Crystal & Symmetry & System & Theory & Remark & Result \\
\hline
amorphous InGaZnO4 of low density (5.53 g/cm³) & - & O atom (bonded to 1 In, 1 Ga and 1 Zn; to 2 In, 1 Ga and 1 Zn without the defect; 2.94 Å from the defect) at an O vacancy holding two H (charge +2; as one H on metal and a hydroxyl; the missing O was bonded to 1 In and 2 Ga; nearest metals Ga at 1.7 Å, In at 2.2 Å, Ga at 2.5 Å, Zn at 3.0 Å and Ga at 3.5 Å) & HSE06 on r2SCAN geometries & such values missed their lab check; a learned potential made the glass & NQCC C_Q for ¹⁷O 4.40 MHz \\
RuO$_4$(a) → RuO$_3$(a) + O(a) on the Ru(0001) surface with a preadsorbed silicon density of 11.8 atoms/nm² & - & cell cross-section 1.02 nm^2 & RPBE//rev-vdW-DF2 & the layer has a lower arrangement that the search missed; the barrier may be too high, as the path starts above the reactants' lowest state; the saddle has no imaginary mode on a rigid slab; the surface itself rearranges; the layer rearranges into a lower form than its reference & transition-state energy relative to the gas-phase reactant -6.71 eV \\
polar orthorhombic (Pca2_1) Hf$_{0.5}$Zr$_{0.5}$O$_2$, La on 12.5% of cation sites, Si on 6.25% of cation sites, compensating O vacancies on 3.12% of O sites & - & fully relaxed Hf$_{13}$Zr$_{13}$La$_4$Si$_2$O$_{62}$ supercell, one special quasi-random structure & r²SCAN & not checked against measurements; the polar phase is strongly distorted & orientationally averaged ε$_∞$ 4.61 \\
amorphous Al$_2$O$_3$ surface with OH at an areal density of 7.2 nm⁻² & - & O atom (bonded to H and Si, and to Al of the surface) of intact adsorbed SiMe3(OH), 0.90 nm⁻² coverage & HSE06 ΔSCF on r2SCAN+rVV10 geometries & not checked against measurements; one small patch, and a learned potential made the glass; the surface is metastable, as it has a lower form & core-level O 1s binding-energy shift (relative to O bonded to H and Si in gaseous SiMe3(OH)) 0.97 eV \\
ZrO$_2$ in the tetragonal P42/nmc structure with Be replacing 3.12% of the cations, charge-balanced by vacancies on 1.56% of the O sites & - & film constrained in plane to the (001) net of the polar phase, biaxially strained by 0%, own lowest-energy orientation, alloy modeled by one Zr$_{31}$BeO$_{63}$ SQS & r²SCAN & the same calculation in r2SCAN+rVV10 missed its lab check; the tetragonal cell is distorted, and is tetragonal only on average & mean static dielectric constant at fixed strain 33.7; clamped out-of-plane static dielectric constant with the c axis lying in the film plane 41.4; lowest principal static dielectric constant at constant strain 18.4; middle principal static relative permittivity at fixed strain 38.3; maximum principal value of the clamped static dielectric tensor (constant strain) 44.4 \\
gas-phase dissociation HfCp2(OMe)2⁺ → HfCp2(OMe)⁺ + OCH3 & - & - & ωB97M-V//ωB97X-D3(BJ) & not checked against measurements & D(0 K) 2.07 eV \\
the gas-phase oxygen transfer CrO2Cl2 + CO → CrOCl2 + CO2 & - & - & transition-state theory with Eckart tunneling on r2SCAN-D4//ωB97X-D3(BJ) & the same calculation in ωB97M-V missed its lab check on rates; spin-contaminated; needs a change of spin, so may be far slower & log10 of the HPL rate coefficient (cm³ molecule⁻¹ s⁻¹) on the singlet PES at 100 °C -21.0; log10 of the HPL rate coefficient (cm³ molecule⁻¹ s⁻¹) on the singlet PES at 200 °C -19.2; log10 of the HPL rate coefficient (cm³ molecule⁻¹ s⁻¹) on the singlet PES at 300 °C -18.0; log10 of the HPL rate coefficient (cm³ molecule⁻¹ s⁻¹) on the singlet PES at 400 °C -17.2 \\
reaction MoO$_3$(g) → MoO$_2$(g) + O(g) & - & - & CCSD(T)//ωB97X-D3(BJ) & not checked against measurements; some of this molecule's thresholds have a large triples correction & D_0 5.98 eV \\
gaseous SiH3(vinyl) & - & name: vinylsilane & CCSD(T)//ωB97X-D3(BJ) & not checked against measurements & ionisation energy (vertical) 10.52 eV; adiabatic ionisation energy 9.93 eV \\
polar orthorhombic (Pca21) HfO2 with Y on 12.5% of the cation sites and compensating vacancies on 3.12% of the O sites, with the dopants filling adjacent cation planes in turn, normal to the polar phase's a axis & - & stress-free, Hf28Y4O62 cell, single domain, axis 1 the long one and 3 along the polarization as counted from fluorite & LDA & not checked against measurements & C$_{11}$ 384 GPa; C$_{22}$ 399 GPa; C$_{33}$ 390 GPa; C$_{23}$ 139 GPa; C$_{13}$ 134 GPa; C$_{12}$ 165 GPa \\
a-HfO$_2$ slab with 6.7 surface OH per nm² & - & reaction Hf(NO3)4 → Hf(NO3)3* + NO3*, simulation cell cross-section 1.19 nm² & r2SCAN+rVV10 & one patch of a glass that a learned potential made & lower bound on the magnitude of the imaginary vibrational frequency at the transition state 72 1/cm \\
AsB & F$\bar{4}$3m & under uniaxial tension along [111], all other stress components relaxed & r²SCAN & - & interatomic distance of the most elongated B-As neighbor pair at 12.5% strain in tension 2.342 Å; interatomic distance of the most elongated B-As neighbor pair at 15% strain in tension 2.422 Å; interatomic distance of the most elongated B-As neighbor pair at 16.2% strain in tension 2.466 Å; interatomic distance of the most elongated B-As neighbor pair at 17.5% strain in tension 2.519 Å \\
C/Rh(100) & - & 1.7 C atoms per nm², energetically preferred site & rev-vdW-DF2 & - & lowest of the three vibrational frequencies of C (host atoms fixed) 322 1/cm; intermediate frequency among the three frozen-host vibrational modes of the carbon atom 537 1/cm; highest of the three vibrational frequencies of C (host atoms fixed) 541 1/cm \\
Ru adatom on a free-standing 1H-TaS$_2$ monolayer with a V_S2 column vacancy (top and bottom S of the same column missing) & - & - & r2SCAN+rVV10 on rev-vdW-DF2 geometries & not checked against measurements; noisy, as this method makes the sheet falsely magnetic & permeation barrier across the sheet, referenced to the landing site 2.19 eV \\
amorphous Si3N4 with 4.3 NH2 and 4.3 NH per nm² & - & reaction N-H* + HfCp(NMe2)3 → N-Hf(C5H5)(NMe2)2* + HNMe2 (HfCp(NMe2)3 = (cyclopentadienyl)tris(dimethylamido)hafnium) at a full inhibitor layer of trichloro(propyl)silane (bound by Si(nPr)Cl3 + H* → SiC3H7Cl2* + HCl; 2.6 per nm²), 1.16 nm² cell, gas at 10 Pa & transition-state theory on optB88-vdW//r2SCAN+rVV10 & not checked against measurements; from a constrained structure, not a true saddle; its edge-sharing tetrahedra may be unusually reactive; one patch of a glass that a learned potential made; the slab has a lower form; with estimated vibrations & Arrhenius activation energy E$_a$ with the adsorbed state as initial state, T = 250 °C 3.49 eV; log10(k/s⁻¹) from the adsorbed state at 250 °C -22.6; decadic logarithm of the reaction probability per incident molecule at 250 °C -32.4 \\
alpha-quartz O$_2$Si & P3$_2$21 & iridium on the silicon site, charge -3, spin 1, about C1 symmetry, nucleus: Si with 3 O at 1.66 to 1.68 Å and 1 Ir at 2.23 Å, 2.23 Å from the atom with the most spin & r2SCAN on HSE06 geometries & the ground state is unsure & site spin magnetisation (Voronoi-cell integration) -0.008 electrons \\
otherwise H-covered Si(001)-2×1 & - & reaction SiHCl(g) → SiHCl* (addition to dangling bonds; the Si atom bridges the two sites) at the two atoms of one dimer (bare Ge and bare Ge), 2.36 nm² cell & rev-vdW-DF2//r2SCAN+rVV10 & not checked against measurements; other bonds change too & reaction energy from separated reactants to product -1.78 eV \\
pristine NiSi(010) in the Pnma setting with b as the smallest lattice parameter & - & Mo atom (bonded to 2 O and 2 Cl, and to 2 Si and 2 Ni of the surface) of intact adsorbed MoO2Cl2, 0.89 nm⁻² coverage & r2SCAN+rVV10 & the thin slab distorts; the surface is metastable, as it has a lower form & smallest bonded Mo–O distance 1.89 Å; distance from Mo to its farthest bonded O neighbor 1.93 Å; smallest bonded Mo–Cl distance 2.37 Å; distance from Mo to its farthest bonded Cl neighbor 2.65 Å; shortest adsorbate–surface Mo–Si distance 2.56 Å; max. Mo-Si bond length (adsorbate-substrate) 2.79 Å \\
gaseous (SiMe2OMe)2O & - & name: 1,3-dimethoxytetramethyldisiloxane & ωB97X-D3(BJ) & - & min. signed Hirshfeld charge on one CH$_3$ unit -0.08 e; highest net charge on an individual CH$_3$ group from Hirshfeld population analysis 0.12 e; algebraically smallest Hirshfeld charge of an individual oxygen atom -0.36 e; most positive Hirshfeld charge on a single O atom -0.28 e; Hirshfeld charge per Si atom 0.49 e \\
bixbyite In$_2$O$_3$ & - & lithium on the indium site, at the In site with 6 O neighbors (average distance 2.19 Å), spin moment 1 μB in the -1 charge state and 0 μB in the -2 charge state & HSE & one charge is never the lowest (negative U); the carrier changes its orbital on the way; the host also self-traps holes; such barriers missed their lab check, and real ones can be far lower & nonradiative hole capture barrier in the Marcus approximation, charge state -2 before capture 0.03 eV \\
pristine (100) surface of TiN & - & reaction Ru(EtCp)(dmpd) → Ru(EtCp)* + dmpd* (Ru(EtCp)(dmpd) = (2,4-dimethylpentadienyl)(ethylcyclopentadienyl)ruthenium) at a full inhibitor layer of 3-hexyne (bound by hexyne → C6H9* + ½ H2; 2.8 per nm²), 1.78 nm² supercell, gas pressure 10 Pa & transition-state theory on r2SCAN+rVV10 & not checked against measurements; from a constrained structure, not a true saddle; the final products' energy is unknown; with estimated vibrations & lg(r$_{net}$ / s⁻¹) per site, competing pathways excluded, T = 150 °C -54.4; lg(r$_{net}$ / s⁻¹) per site, competing pathways excluded, T = 250 °C -44.3; lg(r$_{net}$ / s⁻¹) per site, competing pathways excluded, T = 350 °C -37.4 \\
aqueous cleavage of the Si-Si bond of Si(SiH3)(CH3)(OH)-SiH3 (a cluster model of silicon with carbon) by OH⁻ & - & 3 extra explicit H2O, [etchant] = 1 M, associative pathway & r2SCAN-D4/SMD//B3LYP-D4 & this method missed its lab check; the change with temperature is unreliable; B3LYP-D4 and ωB97M-V disagree, so the saddle may be misplaced & common logarithm of the transition-state theory (TST) rate per bond per second in 1 molar etchant at 80 °C 3.3 \\
TiCl$_3$* → TiCl$_2$* + Cl* on Si-terminated C54-TiSi$_2$(111) (13.2 preadsorbed Si/nm²) & - & cell cross-section 1.36 nm^2 & harmonic transition-state theory on r2SCAN+rVV10//rev-vdW-DF2 & the same calculation in rev-vdW-DF2 missed its lab check on clean surfaces' barriers; the surface itself rearranges; an adsorbed state may be short-lived; the search may have missed a lower arrangement of the layer & log10 of the reverse reaction rate per site in s⁻¹ at unit coverages and 300 °C 0.5 \\
amorphous Hf2Si2O5N2 & - & reaction Hf-O + HF → Hf-F + H-O of one molecule with one Hf-O bond, at one 1.89 Å bond picked as typical, with the attacked Hf bonded to 3 O and 2 N, and the leaving O to 1 Si and 1 Hf at an angle of 157° to the bond & r2SCAN+rVV10 & this method missed its lab check on reaction energies; a learned potential made the glass; the search is unsure in glasses with a metal; the attacked bond doesn't fully break & ΔG of reaction at 25 °C, 1 bar per gas 0.15 eV; ΔG of reaction at 400 °C, 1 bar per gas 0.71 eV; ΔG of reaction at 900 °C, 1 bar per gas 1.42 eV \\
atomic H adsorbed on Al-terminated θ-CuAl2(001) precovered with 2.7 (Cp) per nm² & - & 1.83 nm² cell & optB88-vdW//rev-vdW-DF2 & the same calculation in rev-vdW-DF2 missed its lab check on clean surfaces & formation energy relative to H$_2$(g) -0.04 eV \\
gas-phase dissociative electron attachment e⁻ + BH(NMe2) → B(NMe2) + H⁻ & - & - & PBE0-D3(BJ)//ωB97X-D3(BJ) & not checked against measurements & thermochemical threshold at 0 K 2.55 eV \\
amorphous silicon oxycarbide with 9% C and no H (modelled as Si42C10O64) & - & reaction Si-O + NH3 → Si-NH2 + H-O of one molecule with one Si-O bond, mean over 3 typical bonds & r2SCAN on r2SCAN+rVV10 geometries & the same calculation in r2SCAN+rVV10 missed its lab check on reaction energies; the glass is a bond-switching model; at some sites the attacked bond doesn't fully break & reaction energy ΔE referenced to the isolated molecule and the bare glass, negative if favorable 1.14 eV \\
gaseous Nb(NEt2)2⁻ & - & triplet, anion of: bis(diethylamido)niobium & ωB97X-D3(BJ) & - & centre-to-ligand Nb–N distance 2.014 Å; angle between two Nb–N bonds 142 degrees \\
titanium-doped tetragonal-phase HfO$_2$ (P42/nmc), doping level 6.25% of cation sites & - & film constrained in plane to the (111) net of the polar phase, biaxially strained by 0%, own lowest-energy orientation, alloy modeled by one Hf$_{30}$Ti$_2$O$_{64}$ SQS & GGA-PBEsol & not checked against measurements & smallest pseudocubic lattice constant 5.045 Å; intermediate pseudocubic lattice parameter 5.075 Å; largest pseudocubic lattice parameter 5.204 Å \\
2×1-reconstructed Si(001), otherwise H-terminated & - & reaction SiH4(g) → SiH3* + H* (dissociative adsorption) at neighbouring atoms of two dimers in one row (bare Si and bare Si), periodic surface cell, 2.36 nm² & rev-vdW-DF2//r2SCAN+rVV10 & r2SCAN+rVV10 missed its lab check on barriers; the saddle may be that of another motion & activation barrier from the adsorbed state 0.00 eV; E$_{TS}$ relative to separated reactants -0.30 eV; activation energy of the reverse reaction 2.16 eV; E$_a$,overall (largest energy increase from any state to a later one) 0.00 eV \\
Ge & Fd$\bar{3}$m & Sb on Ge's site at the intrinsic stacking fault on (111), charge state 0, with its electron or hole retained, as under heavy doping & HSE06 on r2SCAN geometries (VASP) & not checked against measurements; the cell has little or no gap & segregation energy at the site closest to the fault plane (negative = bound) -0.070 eV \\
reaction CH3O* → HCHO* + H* on Si-terminated ZrSi2(021) (axes c < a < b) & - & - & harmonic transition-state theory on r2SCAN+rVV10//rev-vdW-DF2 & the same calculation in rev-vdW-DF2 missed its lab check on barriers & base-10 logarithm of the forward reaction rate constant in s⁻¹ at 200 °C -4.6; base-10 logarithm of the forward reaction rate constant in s⁻¹ at 300 °C -1.7; base-10 logarithm of the forward reaction rate constant in s⁻¹ at 400 °C 0.3; log10 of the reverse reaction rate per site in s⁻¹ at unit coverages and 300 °C 1.5 \\